First-principles data

[r2SCAN] interstitial oxygen near the interface between amorphous Al2O3 and the underlying amorphous InGaZn4O7, 2.5 Å into the amorphous InGaZn4O7 from interface 2, bonded to 3 In at charge 0, bonded to 3 In at charge -2 (remark: one site in one model; the glass itself may hold the carrier; includes a wider rearrangement of the stack; the defect moves or rebonds away from this site; not converged with the cell's size; the same calculation in HSE06 missed its lab check): transition level above valence band of amorphous InGaZn4O7 (0/-2) = 0.90 eV
[HSE06] a-HfO2/a-InGaZn4O7 interface with a nearby oxygen vacancy, 0.2 Å into the amorphous HfO2 from interface 1, at a site bonded to 2 Hf + 1 Zn (remark: one site in one model; one charge is only metastable; the defect moves or rebonds away from this site; a lower structure may be missing; this method missed its lab check): transition level above valence band of amorphous InGaZn4O7 (+2/0) = 4.56 eV, transition level below conduction band of amorphous InGaZn4O7 (+2/0) = -2.09 eV, transition level above valence band of amorphous HfO2 (+2/0) = 4.27 eV, transition level below conduction band of amorphous HfO2 (+2/0) = 1.28 eV